DFT results

We ran r²SCAN on Os2ZrSc (Fm-3m) and found that its calculated density is 12.67 g/cm3, its energy above the convex hull of competing phases is -33 meV/atom, its atomisation energy per atom is 7.04 eV per atom and its N(EF) is 0.49 per eV per atom.